At the r2SCAN+rVV10 level, a freestanding sheet of Si2Te (Cmcm, orthorhombic) (number of layers: 2) shows a work function φ of 4.14 eV. At the HSE06 level, the (1 1 0) face of GaNiV (I4mm, tetragonal) (thickness t = 3.8 Å) shows a work function φ of 4.50 eV.